Simulation summary

crystal & symmetry & system & theory & remark & result \\
\hline
Al$_{2}$SiO$_{5}$/GaN(0001) interface with a nearby oxygen vacancy & - & at 3.0 Å from interface 1 into amorphous Al$_{2}$SiO$_{5}$ (GaN (0001), Ga face, against Al$_{2}$SiO$_{5}$), site bonded to 1 Al plus 1 Si & hybrid DFT (HSE06) & one site in one model; includes a wider rearrangement of the stack; not converged with the cell's size; a lower structure may be missing; this method missed its lab check; includes rebonding & ΔQ (+2/0) 19.5 amu^½ Å \\
β-trisilicon tetranitride & #176 & Ge-H pair (Ge$_\text{Si}$–H$_\text{i}$), spin magnetic moments of 1 and 0 μB in charge states -2 and -3, respectively, metastable in charge state -2 & DFT (r2SCAN) & it has rearranged away from the named sites; one charge is never the lowest (negative U); the pair isn't bound at some charges & ΔQ (-2/-3) 3.45 amu^½ Å; maximum atomic displacement between charge states -2 and -3 0.51 Å \\
HfZrO4 & Pc & W on Hf's site next to interstitial H, net spin 1 μB at charge 0 and 2 μB at charge -1, in a metastable form at charge 0 & DD-r2SCAN & - & ΔQ (0/-1) 2.19 amu^½ Å; maximum atomic displacement between charge states 0 and -1 0.13 Å \\
interstitial O near the interface of SiO2 on Si(001) (model 2) & - & 5.7 Å into the amorphous SiO2 from interface 2, bonded to 1 O + 1 Si at charge 0, bonded to 2 Si at charge -2 & hybrid DFT (HSE06) & one site in one model; a metastable level; this method missed its lab check; includes rebonding & ΔQ (-1/-2) 12.8 amu^½ Å \\
near-interface Si vacancy in HfSiO$_{4}$/Si(001) & - & 0.4 Å into the Si from interface 1, the upper (001) face of Si against HfSiO4, at a site bonded to 2 O + 2 Si & hybrid DFT (HSE06) & one site in one model; one charge is only metastable; includes a wider rearrangement of the stack; not converged with the cell's size; this method missed its lab check; includes rebonding & ΔQ (0/-2) 20.5 amu^½ Å \\
gallium(III) nitride & - & Ge-Mn pair (Ge$_\text{Ga}$–Mn$_\text{Ga}$), total magnetic moment 4 μB for q = +1 and 5 μB for q = 0 & DFT (r2SCAN) & - & ΔQ (+1/0) 1.25 amu^½ Å; maximum atomic displacement between charge states +1 and 0 0.15 Å \\
tetragonal strontium titanium oxide & #140 & Tc dopant on a Ti site, total magnetic moment 2 μB for q = +1 and 3 μB for q = 0 & hybrid DFT (HSE06) & depends on the cell's size; may include a distortion of the host itself & ΔQ (+1/0) 1.49 amu^½ Å; maximum atomic displacement between charge states +1 and 0 0.09 Å \\
bixbyite indium sesquioxide & - & Ga-vacancy pair (Ga$_\text{In}$–v$_\text{In}$), at In sites with 6 O neighbors (average 2.19 Å) and 6 O neighbors (average 2.19 Å), spin moment 3 μB in the +2 charge state and 2 μB in the +1 charge state & DFT (r2SCAN) & the same atoms are lower as another defect & ΔQ (+2/+1) 4.09 amu^½ Å; maximum atomic displacement between charge states +2 and +1 0.51 Å \\
3C-carborundum & - & Si antisite on the C site, total magnetic moment 1 μB for q = +1 and 0 μB for q = 0 & DD-r2SCAN & - & ΔQ (+1/0) 0.70 amu^½ Å; maximum atomic displacement between charge states +1 and 0 0.05 Å \\
aluminium nitride & - & Na dopant on an Al site, total magnetic moment 3 μB for q = +1 and 2 μB for q = 0 & DD-r2SCAN & the spin is unsure & ΔQ (+1/0) 1.32 amu^½ Å; maximum atomic displacement between charge states +1 and 0 0.12 Å \\
gallium(III) arsenide & - & Si-vacancy pair (Si$_\text{As}$–v$_\text{As}$), spin magnetic moments of 1 and 0 μB in charge states -1 and -2, respectively, metastable in charge state -1 & DD-r2SCAN & one charge is never the lowest (negative U); the pair isn't bound at some charges & ΔQ (-1/-2) 9.96 amu^½ Å; maximum atomic displacement between charge states -1 and -2 0.78 Å \\
H_i near the Si$_{3}$N$_{4}$/GaN interface, both polar faces of GaN & - & depth 2.7 Å in amorphous Si$_{3}$N$_{4}$ from interface 1 (Ga-polar (0001) GaN/a-Si$_{3}$N$_{4}$), q = +2: bonded to 1 N, q = -1: bonded to 1 Si & hybrid DFT (HSE06) & one site in one model; the defect moves or rebonds away from this site; its depth differs with its charge; this method missed its lab check; includes rebonding & ΔQ (+1/-1) 6.6 amu^½ Å \\
N-on-O substitutional defect near the amorphous Al$_{2}$O$_{3}$/amorphous InGaZn$_{4}$O$_{7}$ heterointerface & - & distance to interface 1 = 2.3 Å, in a-Al$_{2}$O$_{3}$, Al coordination number 4 & hybrid DFT (HSE06) & one site in one model; a metastable level; includes a wider rearrangement of the stack; not converged with the cell's size; this method missed its lab check; includes rebonding & ΔQ (+4/+3) 7.4 amu^½ Å \\
diamond (carbon) & - & substitutional Ag dopant, total magnetic moment 2 μB for q = +1 and 3 μB for q = 0 & hybrid DFT (HSE06) & the spin is unsure & ΔQ (+1/0) 1.03 amu^½ Å; maximum atomic displacement between charge states +1 and 0 0.08 Å \\
ferroelectric orthorhombic hafnium dioxide & - & Si dopant on a Hf site, total magnetic moment 1 μB for q = +1 and 0 μB for q = 0 & DFT (r2SCAN) & - & ΔQ (+1/0) 3.84 amu^½ Å; maximum atomic displacement between charge states +1 and 0 0.29 Å \\
theta-Al2O3 & C2/m & vacancy of O, on the O site with 3 Al neighbours at a mean 1.83 Å, net spin 1 μB at charge +1 and 0 μB at charge 0, in a metastable form at charge 0 & DFT (r2SCAN) & one charge is never the lowest (negative U) & ΔQ (+1/0) 2.13 amu^½ Å; maximum atomic displacement between charge states +1 and 0 0.24 Å \\
C-type yttrium(III) oxide & - & Zr dopant on an Y site, 6-fold O-coordinated Y site, mean distance 2.28 Å, total magnetic moment 1 μB for q = 0 and 0 μB for q = -1, metastable configuration for q = 0 & DFT (r2SCAN) & - & ΔQ (0/-1) 2.80 amu^½ Å; maximum atomic displacement between charge states 0 and -1 0.23 Å \\
In on Si's site near the interface of amorphous SiO2 on amorphous InGaZnO4 & - & 0.3 Å into the amorphous SiO2 from interface 2, at a site bonded to 4 O & hybrid DFT (HSE06) & one site in one model; involves a charge at which the stack's own anions bond to each other; this method missed its lab check; includes rebonding & ΔQ (+1/0) 8.6 amu^½ Å \\
cuprite (dicopper oxide) & - & N dopant on an O site, total magnetic moment 1 μB for q = 0 and 0 μB for q = -1 & DD-r2SCAN & - & ΔQ (0/-1) 2.39 amu^½ Å; maximum atomic displacement between charge states 0 and -1 0.09 Å \\
beta-Ga2O3 & C2/m & Be on Ga's site next to a vacancy of O, on the Ga site with 4 O neighbours at a mean 1.84 Å and the O site with 3 Ga neighbours at a mean 1.91 Å, net spin 1 μB at charge 0 and 0 μB at charge -1, in a metastable form at charge -1 & hybrid DFT (HSE06) & one charge is never the lowest (negative U) & ΔQ (0/-1) 5.56 amu^½ Å; maximum atomic displacement between charge states 0 and -1 0.45 Å \\
hafnon (hafnium orthosilicate) & - & Si antisite on the Hf site, total magnetic moment 1 μB for q = +1 and 0 μB for q = 0 & DFT (r2SCAN) & the same atoms are lower as another defect & ΔQ (+1/0) 1.71 amu^½ Å; maximum atomic displacement between charge states +1 and 0 0.07 Å \\
baddeleyite (zirconium oxide) & - & O interstitial, total magnetic moment 1 μB for q = +1 and 0 μB for q = 0 & hybrid DFT (HSE06) & one charge is never the lowest (negative U) & ΔQ (+1/0) 5.63 amu^½ Å; maximum atomic displacement between charge states +1 and 0 0.85 Å \\
zinc-blende SiGe & F-43m & vacancy of Si next to interstitial O, an ordered alloy, net spin 0 μB at charge 0 and 1 μB at charge -1 & DFT (r2SCAN) & the same atoms are lower as another defect & ΔQ (0/-1) 1.91 amu^½ Å; maximum atomic displacement between charge states 0 and -1 0.10 Å \\
oxygen interstitial near the heterointerface of an amorphous ZrO$_{2}$ film on amorphous Al$_{2}$O$_{3}$ & - & interface 1, 5.3 Å into a-ZrO$_{2}$, charge +2: bonded to 1 O + 2 Zr, charge -2: bonded to 3 Zr & hybrid DFT (HSE06) & one site in one model; a metastable level; not converged with the cell's size; its depth differs with its charge; this method missed its lab check; includes rebonding & ΔQ (0/-1) 24.2 amu^½ Å \\